A Cl atom (bonded to Si, and to Al of the surface) of intact adsorbed SiH2Cl2 on bare amorphous Al2O3 (coverage 0.90 per nm²) was studied in HSE06 ΔSCF on r2SCAN+rVV10 geometries (remark: not checked against measurements; one small patch, and a learned potential made the glass; at best metastable, as a reacted form is lower), where its core-level Cl 2p3/2 binding-energy shift (relative to Cl bonded to Si in gaseous SiH2Cl2) equals 0.38 eV. Within PBEsol ΔSCF on r2SCAN+rVV10 geometries, a Cl atom (in AlCl2; bonded to Al) of reacted AlCl3 (split into AlCl2 (on Hf and O) and Cl (on Hf)) on hydroxylated monoclinic HfO2(001), with 7.6 bridging OH per nm² (coverage 0.95 per nm²) (remark: not checked against measurements; other products may be lower) is found to have a core-level Cl 2p3/2 binding-energy shift (relative to Cl bonded to Al in gaseous AlCl3) of -2.91 eV. Within HSE06 ΔSCF on r2SCAN+rVV10 geometries, a Cl atom (bonded to Si; one of 5 alike) of intact adsorbed Si2Cl6 on clean anatase-TiO₂(101) slab (adsorption density 0.86 nm⁻²) (remark: not checked against measurements; at best metastable, as a reacted form is lower) is found to have a core-level Cl 2p3/2 binding-energy shift (relative to Cl bonded to Si in gaseous Si2Cl6) of -0.56 eV. Within PBEsol ΔSCF on r2SCAN+rVV10 geometries, a Cl atom (in Cl3Ti; bonded to Ti) of the adsorbed product of the step TiCl4 → TiCl3* + Cl* on W(110), with half a layer of O in threefold hollows (2×1) (coverage 0.88 per nm²) (remark: not checked against measurements; the product may have lower forms) is found to have a core-level Cl 2p3/2 binding-energy shift (relative to Cl bonded to Ti in gaseous TiCl4, after adding the adsorbate-free surface's work function) of -2.58 eV. Within r2SCAN ΔSCF on r2SCAN+rVV10 geometries, a Cl atom (in BCl2; bonded to B; one of 2 alike) of reacted BCl3 (split into BCl2 (on Ge) and Cl (on Si)) on Si₀.₅Ge₀.₅(100)-p(2×2) (clean, asymmetric-dimer model) (adsorption density 0.82 nm⁻²) (remark: not checked against measurements; one random arrangement of the alloy; other products may be lower) is found to have a core-level Cl 2p3/2 binding-energy shift (relative to Cl bonded to B in gaseous BCl3) of -1.86 eV, an initial-state part of the Cl 2p3/2 shift (relative to Cl bonded to B in gaseous BCl3) of 0.10 eV and a final-state (screening) part of the Cl 2p3/2 shift (relative to Cl bonded to B in gaseous BCl3) of -1.96 eV. Within r2SCAN ΔSCF on r2SCAN+rVV10 geometries, a Cl atom (in Cl4W; bonded to W) of the adsorbed product of the step WCl5 → WCl4* + Cl* on bare Co(0001) (coverage 1.19 per nm²) (remark: not checked against measurements; the program warned about the relaxation's electronic state; the product may have lower forms) is found to have a core-level Cl 2p3/2 binding-energy shift (relative to Cl bonded to H in gaseous HCl, after adding the adsorbate-free surface's work function) of -4.24 eV, an initial-state part of the Cl 2p3/2 shift (relative to Cl bonded to H in gaseous HCl, after adding the adsorbate-free surface's work function) of -0.23 eV and a final-state (screening) part of the Cl 2p3/2 shift (relative to Cl bonded to H in gaseous HCl, after adding the adsorbate-free surface's work function) of -4.01 eV. A Cl atom (in Cl3Hf; bonded to Hf; accepting an H bond from O; one of 2 alike) of reacted HfCl4 (split into Cl3Hf (on In and O) and Cl (on In)) on hydroxylated (111) surface of bixbyite-type In₂O₃ with a bridging OH coverage of 3.4 nm⁻² (adsorption density 0.56 nm⁻²) was studied in HSE06 ΔSCF on r2SCAN+rVV10 geometries (remark: not checked against measurements; other products may be lower), where its core-level Cl 2p3/2 binding-energy shift (relative to Cl bonded to Hf in gaseous HfCl4) equals -3.48 eV. Within PBEsol ΔSCF on r2SCAN+rVV10 geometries, a Cl atom (in Cl2Si; bonded to Si; accepting an H bond from O; one of 2 alike) of the adsorbed product of the step O-H* + O-SiCl3* → (O)2SiCl2* + HCl (earlier: SiCl4 binds at O-H and loses Cl as HCl) on α-cristobalite SiO₂(101) slab with single (Q3) silanols at a coverage of 4.9 nm⁻² (adsorption density 0.61 nm⁻²) (remark: not checked against measurements; the product may have lower forms) is found to have a core-level Cl 2p3/2 binding-energy shift (relative to Cl bonded to Si in gaseous SiCl4) of -0.27 eV. A Cl atom (bonded to Hf, and to Zn of the surface; one of 3 alike) of intact adsorbed HfCl4 on hydroxylated wurtzite ZnO(0001) (5.6 bridging OH/nm²) (adsorption density 0.92 nm⁻²) was studied in r2SCAN ΔSCF on r2SCAN+rVV10 geometries (remark: not checked against measurements; the slab has an unscreened polarization field; a bond of the surface opens), where its core-level Cl 2p3/2 binding-energy shift (relative to Cl bonded to Hf in gaseous HfCl4) equals -3.69 eV, its initial-state part of the Cl 2p3/2 shift (relative to Cl bonded to Hf in gaseous HfCl4) equals -2.33 eV and its final-state (screening) part of the Cl 2p3/2 shift (relative to Cl bonded to Hf in gaseous HfCl4) equals -1.36 eV. Within PBEsol ΔSCF on r2SCAN+rVV10 geometries, a Cl atom (bonded to Ge of the surface) of reacted SiH3Cl (split into SiH3 (on Ge) and Cl (on Ge)) on clean Ge(100)-p(2×2) with buckled dimers (adsorption density 0.78 nm⁻²) (remark: not checked against measurements; other products may be lower) is found to have a core-level Cl 2p3/2 binding-energy shift (relative to Cl bonded to Si in gaseous SiH3Cl) of -3.20 eV. A Cl atom (bonded to Al, and to Ga of the surface; one of 2 alike) of intact adsorbed AlCl3 on bare GaN(101̄0) surface (adsorption density 1.01 nm⁻²) was studied in HSE06 ΔSCF on r2SCAN+rVV10 geometries (remark: not checked against measurements; at best metastable, as a reacted form is lower), where its core-level Cl 2p3/2 binding-energy shift (relative to Cl bonded to Al in gaseous AlCl3) equals -2.47 eV. A Cl atom (bonded to Si; one of 2 alike) of intact adsorbed SiMeCl3 on Ir(111) slab with a p(2×2) array of O adatoms in threefold fcc positions (¼ monolayer) (adsorption density 0.98 nm⁻²) was studied in r2SCAN ΔSCF on r2SCAN+rVV10 geometries (remark: not checked against measurements; at best metastable, as a reacted form is lower; the hole is probably overscreened in this small cell; a charge-transfer final state, so the main line may lie higher), where its core-level Cl 2p3/2 binding-energy shift (relative to Cl bonded to Si in gaseous SiMeCl3, after adding the adsorbate-free surface's work function) equals -0.51 eV and its final-state (screening) part of the Cl 2p3/2 shift (relative to Cl bonded to Si in gaseous SiMeCl3, after adding the adsorbate-free surface's work function) equals -1.33 eV. Within PBEsol ΔSCF on r2SCAN+rVV10 geometries, a Cl atom (in CH3AlCl; bonded to Al, and to Ga of the surface) of reacted AlMe2Cl (split into CH3AlCl (on Ga and O) and CH3 (on Ga)) on bare (010) face of beta-Ga₂O₃ (adsorption density 0.73 nm⁻²) (remark: not checked against measurements; the surface is metastable, as it has a lower form; other products may be lower) is found to have a core-level Cl 2p3/2 binding-energy shift (relative to Cl bonded to Al in gaseous AlMe2Cl) of 0.45 eV. A Cl atom (bonded to As of the surface) of reacted ClF3 (split into Cl (on As), F (on As) and 2 × F (on Ga)) on bare GaAs(110) surface (adsorption density 0.74 nm⁻²) was studied in PBEsol ΔSCF on r2SCAN+rVV10 geometries (remark: not checked against measurements; other products may be lower), where its core-level Cl 2p3/2 binding-energy shift (relative to Cl bonded to 3 F in gaseous ClF3) equals -9.00 eV. A Cl atom (in Cl3Ti; bonded to Ti, and to Al of the surface; Cl-Ti 2.49 Å, Cl-surface Al 2.27 Å) of the adsorbed product of the step TiCl4 → TiCl3* + Cl* on bare AlN(101̄0) surface (adsorption density 1.08 nm⁻²) was studied in r2SCAN ΔSCF on r2SCAN+rVV10 geometries (remark: not checked against measurements; the product may have lower forms), where its core-level Cl 2p3/2 binding-energy shift (relative to Cl bonded to Ti in gaseous TiCl4) equals -1.10 eV, its initial-state part of the Cl 2p3/2 shift (relative to Cl bonded to Ti in gaseous TiCl4) equals 0.04 eV and its final-state (screening) part of the Cl 2p3/2 shift (relative to Cl bonded to Ti in gaseous TiCl4) equals -1.14 eV. A Cl atom (bonded to W, and to 3 Mo of the surface) of intact adsorbed WCl5 on Mo(110)-(2×1) with 0.5 ML of O in threefold hollow sites (adsorption density 0.89 nm⁻²) was studied in RPBE ΔSCF on r2SCAN+rVV10 geometries (remark: not checked against measurements; partly dissociated, with a bond stretched by over 18%; at best metastable, as a reacted form is lower; may include a change of magnetic state), where its core-level Cl 2p3/2 binding-energy shift (relative to Cl bonded to H in gaseous HCl, after adding the adsorbate-free surface's work function) equals -3.33 eV.